Calculated properties

crystal; symmetry; method; remark; longitudinal acoustic velocity (polycrystalline average) [km/s]; isotropic aggregate VS [km/s]; Debye temperature ΘD from the average sound velocity [K]; experimental value
Au4BaSb; F-43m; PET-OMat-S (machine-learned potential); -; 2.656; 0.930; 110.2; -
half-Heusler BiIrHf; -; DFT-PBEsol; -; 3.962; 2.014; 241.2; -
In2Sc6O; Fm-3m; PET-OMAD-S (machine-learned potential); -; 5.341; 3.086; 379.3; -
InNiSn; F-43m; PET-OMat-S (machine-learned potential); -; 3.937; 2.078; 254.0; -
Mg4SrBa3; Im-3m; HSEsol; -; 3.353; 2.043; 197.2; -
TiNbMo2; Fm-3m; PET-OMAD-S (machine-learned potential); -; 5.091; 2.008; 269.9; -
AlPd3; P4/mbm; EAM (force field); doubtful; 4.711; 2.135; 289.6; -
AlCuY2; Fm-3m; PET-OMat-S (machine-learned potential); -; 4.539; 2.398; 281.7; -
InCo2Mg; Fm-3m; SevenNet-l3i5 (machine-learned potential); -; 4.578; 1.960; 270.1; -
Zn2Mg2S2SeTe; Pm; DFT-PBEsol; -; 4.552; 2.204; 256.0; -
KRbCsSb; F-43m; PET-MAD-S 1.6+D3(BJ) (machine-learned potential); -; 2.613; 1.523; 146.7; -
Pd7Co; Fm-3m; EAM (force field); -; 4.887; 2.214; 305.9; -
GaP; P-6m2; DFT-PBEsol; -; 5.067; 2.490; 323.5; GaP (F-43m): longitudinal speed of sound = 6.3 km/s, transverse speed of sound = 3.75 km/s, Debye temperature = 444 K (from elastic constants)
ScNi4Cu; F-43m; MACE-MPA-0 (machine-learned potential); -; 5.734; 3.031; 432.1; -
CdSe; Fm-3m; DFT-r2SCAN; -; 4.097; 2.208; 257.9; CdSe (P63mc): longitudinal speed of sound = 3.57 km/s (single crystal, low temperature, resonant Brillouin scattering), transverse speed of sound = 1.54 km/s (300 K), Debye temperature = 180 K
Al3GaN4; Cm; DFT-PBEsol; -; 9.390; 5.377; 807.4; -